Calculated properties

crystal  space group  functional  result
Nb$_3$Te$_4$  P6$_3$/m  r²SCAN+rVV10  ε$_1$ at 633 nm 11; imaginary permittivity ε″ at 633 nm 19
KPbIF$_2$  Cmcm  r²SCAN shifted to the HSE06 gap  n(0) 1.91; electronic contribution to the dielectric constant 3.66; refractive index n (λ = 589 nm) 1.97; long-wavelength refractive-index anisotropy 0.061; birefringence (λ = 589 nm) 0.077; Abbe number 21